[PBEsol] Mn2ReCdGe2 (Cccm): density of states within about 0.4 eV of the Fermi energy = 0.822 states/eV per atom, spin polarisation near the Fermi level = 2.88 %, Hill shear modulus = 68.38 GPa, E_VRH = 174.4 GPa, maximum zone-centre phonon frequency ω_max of the modelled cell = 297.2 1/cm, highest spin moment of any atom = 2.369 μ_B
[r²SCAN+rVV10] La2AuCu (110) (Pmn2_1), 7.9 Å film: work function φ = 2.99 eV
[LDA] V4Cr5 (110) (I4/mmm), 12.2 Å film (remark: doubtful: it includes the strain energy of another functional's geometry): surface energy = 3.29 J/m2
[HSE06] YCuSTe (010) (P2_1/c), 11.0 Å film: theoretical E_g^dir = 1.115 eV
[LDA] CdCl2 (R-3m), sheet, 3 layers (remark: doubtful): hole eff. mass (directional harmonic avg.) = 1.042 m_0
[r²SCAN] merenskyite (PdTe2), substitutional iodine impurity at the tellurium site (I_Te), 16.7% I: density of states within about 0.4 eV of the Fermi energy = 0.518 states/eV per atom
[r²SCAN] Sr2TcO4, (001) film, about 13 Å thick: theoretical bandgap = 0.00 eV
[r²SCAN+rVV10] InAlAsSb (R3m), substitutional tin impurity at the antimony site (Sn_Sb) (next to 1 Al and 3 In), 1 in 8: substitutional energy = 0.73 eV
[MS0] AlVO4 (F-43m): theoretical widest band gap in the vicinity of the Fermi level = 3.795 eV, theoretical E_gap (HOMO-LUMO) = 3.795 eV
[HSE06] B2 PdAl, substitutional gold impurity at the palladium site (Au_Pd), 1 in 16: density of states within about 0.4 eV of the Fermi energy = 0.278 states/eV per atom
[PET-OMat-S (machine-learned potential)] Cd3HgZn2Te6 (P3m1): Hill shear modulus = 14.91 GPa, E_VRH = 39.32 GPa, single-crystal elastic constant C11 = 58.81 GPa, single-crystal elastic constant C12 = 25.73 GPa, single-crystal elastic constant C13 = 22.46 GPa, single-crystal elastic constant C33 = 66.34 GPa
[HSE06] TaCuAl6 (P4/mmm), substitutional zinc impurity at the copper site (Zn_Cu), 1 in 4: density of states within about 0.4 eV of the Fermi energy = 0.418 states/eV per atom
[PBEsol] Pb5S3Se2 (110) (I4/mmm), 9.0 Å film: surface energy = 0.30 J/m2
[PET-MAD-S 1.6 (machine-learned potential)] GaAl7P3As5 (Pm), Cd substituting for Al (site 6 of 7), 1 in 14: substitutional energy = 1.44 eV
[HSE06] MgCdTe2 (P1), substitutional silver impurity at the cadmium site (Ag_Cd) (site 1 of 2), 1 in 8 (remark: doubtful: it includes the strain energy of another functional's geometry): substitutional energy = 1.97 eV
[PBEsol+D3(BJ)] SrCu2Se2 (P-3m1), neutral copper-site vacancy (V_Cu), 45-atom cell, from the pure elements (remark: doubtful: it includes the strain energy of another functional's geometry): ΔE_f = 0.05 eV
[r²SCAN] PtAg2Cu3 (Cm), substitutional gold impurity at the platinum site (Au_Pt), 1 in 9: density of states within about 0.4 eV of the Fermi energy = 0.310 states/eV per atom
[vdW-DF3-opt2] Hf4ZrSTe9 (Cm) (remark: doubtful: it includes the strain energy of another functional's geometry): formation energy per atom = -0.92 eV atom⁻¹
[SevenNet-0 (machine-learned potential)] Ti2Ru3Ni2Al3 (P4mm), substitutional platinum impurity at the nickel site (Pt_Ni) (next to 4 Al, 4 Ni, 2 Ru and 4 Ti), 1 in 8: substitutional energy = -0.84 eV
[PBEsol] Co2Pt3Cu (P4/mmm): density of states within about 0.2 eV of the Fermi energy = 0.871 states/eV per atom, spin polarisation near the Fermi level = -52.53 %, highest spin moment of any atom = 1.919 μ_B
[HSE12+SOC] MgAg3In3, (0001) thin film, about 11 Å thick (on the ordered crystal's own axes), with Zn for the outermost In (remark: doubtful: this k-mesh is coarse for a metal): work function φ = 4.19 eV
[optB88-vdW] IrRh5S8 (I-4m2), neutral carbon interstitial defect (C_i), 28-atom cell, from the pure elements (remark: doubtful: it includes the strain energy of another functional's geometry): ΔE_f = 2.96 eV
[PBEsol] YAg2Al2 (Cmme), substitutional zinc impurity at the aluminum site (Zn_Al) (5-fold site), 1 in 12: substitutional energy = 0.43 eV
[v2-sregTM] Mo2SeTe3 (Cm): electron band mass = 0.60 m_0
[PBEsol] RhPdBi4 (P4/mmm): single-crystal elastic constant C33 = 143.8 GPa, single-crystal elastic constant C44 = 19.86 GPa, Poisson's ratio (Voigt–Reuss–Hill average) = 0.367, isotropic aggregate V_P = 3.331 km s⁻¹, aggregate shear-wave velocity V_S = 1.528 km s⁻¹, elastic Debye temperature θ_D = 175.4 K
[LDA] SnGe6 (P-1), neutral tin-site vacancy (V_Sn), 28-atom cell, Ge-rich: ΔE_f = 2.35 eV
[r²SCAN+SOC] La5SnTe4 (I4/m): density of states within about 0.2 eV of the Fermi energy = 0.559 states/eV per atom
[r²SCAN] TaWNi12Ga2 (I4/mmm): volume = 11.4 Å3/atom
[r²SCAN+rVV10] CuH6N2Br (C2/c), Pb substituting for Cu, 1 in 4: theoretical widest band gap in the vicinity of the Fermi level = 0.977 eV, theoretical E_gap (HOMO-LUMO) = 0.495 eV
[HSE06] La2Ni3P4 (P-4m2), neutral lanthanum-site vacancy (V_La), 36-atom cell, from the pure elements (remark: doubtful: it includes the strain energy of another functional's geometry): ΔE_f = 5.65 eV
[MS0] SrInN, (100) film, about 10 Å thick (on the ordered crystal's own axes), with Li for the outermost In: work function φ = 2.38 eV
[PBEsol] TaWMo2C4 (P3m1): single-crystal elastic constant C33 = 883.9 GPa, single-crystal elastic constant C44 = 234.9 GPa, Poisson's ratio (Voigt–Reuss–Hill average) = 0.242, isotropic aggregate V_P = 7.446 km s⁻¹, aggregate shear-wave velocity V_S = 4.342 km s⁻¹, elastic Debye temperature θ_D = 655.8 K